| formula | symmetry | system | theory | nearest-neighbor distance of Sb at the dislocation core, charge state -2 [angstrom] | Löwdin charge on Sb at the dislocation core in charge state -2 [e] | lowest-energy site to core center distance (q = -2) [angstrom] | excess Voronoi volume, in the undecorated dislocation core, of the lowest-energy site for defect charge -2 [%] |
|---|---|---|---|---|---|---|---|
| aluminum antimonide (AlSb) | F4̄3m, #216 | Sb substituting for Al at the core of the Sb-core 30° Shockley partial, Burgers vector 1/6⟨112⟩, line along ⟨110⟩, glide plane (111), core structure: glide set, with its core atoms paired along the line, one defect per 17.5 Å of line | r2SCAN | 2.85 | 0.23 | 2.2 | 6.5 |